Simulation summary

Calculations on CrWO4 (space group #65) with r2SCAN+U shifted to the HSE06 gap yield an index of refraction for a-polarized light (589 nm) of 2.95, a n_b(589 nm) of 2.74 and an index of refraction for c-polarized light (589 nm) of 2.81. Calculations on Ba6Sn2N (space group #14) with r2SCAN yield an elastic stiffness constant C11 of 41.4 GPa, an elastic stiffness constant C12 of 10.5 GPa, an elastic stiffness constant C13 of 13.3 GPa, an elastic stiffness constant C22 of 34.2 GPa, an elastic stiffness constant C23 of 5.6 GPa and an elastic stiffness constant C33 of 39.9 GPa. With r2SCAN+rVV10, we obtain for Ra2CeS4 (space group #55) a heat of formation of -2.21 eV per atom. Calculations on Na2Pb3Cl8 (space group #12) with HSE06 yield a calculated bandgap energy of 4.38 eV. Calculations on Li3UN3 (space group #221) with r2SCAN yield an EFG asymmetry (N) of 0.00, a N quadrupolar coupling magnitude of 0.869 MHz and a highest N NQR frequency of 0.652 MHz. Calculations on Sr3YS4 (space group #65) with r2SCAN+rVV10 yield a CIE L* of 29, an a* value of -1, a b* value of -16 and a chroma C* of 16. With r2SCAN, we obtain for K3CeAc3O8 (space group #166) a calculated bandgap energy of 2.67 eV. Calculations on MgV(CO3)2 (space group #148) with r2SCAN+U yield a hull distance of 15 meV atom⁻¹ and a density ρ of 3.40 g cm⁻³.